With PET-OMAD-S+D3(BJ) (machine-learned potential), we obtain for MoWS2Se2 [P-6m2] (1 + 1 superlattice) a volume of 17.5 Å³ per atom.
With PBE+D3(BJ), we obtain for hafnium tetrachloride (HfCl4) [P2/c] a formation energy of -1.95 eV per atom. Experiment gives it a formation enthalpy of -2.056 eV/atom (298 K).
With GGA-PBE, we obtain for Ag [Fm-3m] a Drude plasma energy (mean over directions) of 9.230 eV and a resistivity times mean free path, ρλ (mean over directions) of 8.338 10⁻¹⁶ Ω m². Experimentally, it has a plasma energy of 9 eV (approximate, Drude plasma energy).
Calculations on Fe2Co2PdPtNi2 [R3m] (2/2 SL) with r²SCAN yield a magnetic moment of 1.61 μB per atom.
With GGA-PBE, we obtain for RbLaZr2O6 [Amm2] a lattice constant a of 8.388 Å, a lattice constant b of 5.887 Å, a lattice constant c of 5.945 Å, a density of 5.688 g/cm³, a mean distance to the nearest neighbour of 2.204 Å and a mean distance from Zr to its 6 nearest neighbours of 2.110 Å.
Calculations on KNaH2O2 [Pm] with RPBE yield an electron effective mass of 0.56 electron masses.
With SevenNet-l3i5 (machine-learned potential), we obtain for CoMn [P-6m2] a volume of 10.3 Å³ per atom.
Calculations on Ta2NbVC2 [P3m1] (1/1 SL) with r²SCAN yield a density of states within about 0.4 eV of the Fermi level of 0.380 states/eV per atom.